Crystal, Space group, System, Theory, Remark, Result
Al3Sc, Pm-3m, "randomly placed Sc vacancies, 2.9 per 100 lattice sites, or 12% of the Sc sites", LDA on PBEsol geometries, -, DOS at EF 0.33 states/(eV atom)
tantalum nitride, P-6m2, "randomly distributed substitutional O on N sites, 11.8 defects per 100 lattice sites, i.e. 24% of the N sublattice", LDA on PBEsol geometries, -, DOS at EF 0.36 states/(eV atom)
nickel disilicide, Fm-3m, "isolated 1.55 nm thick (111) slab, 15 atomic planes, both surfaces ending in Si 0.78 Å above the adjacent Ni plane as cut", r2SCAN, -, DOS at EF 0.270 states/(eV atom)
osmium, P63/mmc, "isolated 0.22 nm thick (0001) slab, thickness of 1 atomic plane", RPBE on rescaled r2SCAN geometries, the relaxation wasn't fully converged; functionals differ widely on its moments, DOS at EF 2.20 states/(eV atom)
silver, Fm-3m, "isolated 0.62 nm thick (100) slab, thickness of 3 atomic planes", PBEsol + non-self-consistent spin-orbit coupling on rescaled r2SCAN geometries, -, DOS at EF 0.312 states/(eV atom)
CuAl, C2/m, "randomly distributed substitutional Al on Cu sites, 6.0 defects per 100 lattice sites, i.e. 12% of the Cu sublattice", PBEsol, -, DOS at EF 0.25 states/(eV atom)
niobium phosphide, I41md, "isolated 0.67 nm thick (100) slab, thickness of 4 atomic planes", RPBE on rescaled r2SCAN geometries, -, DOS at EF 0.661 states/(eV atom)
amorphous Ir80B20, -, melt-quenched, PBEsol, a learned potential made the glass, density of states at the Fermi energy N(EF) 0.88 states/(eV atom)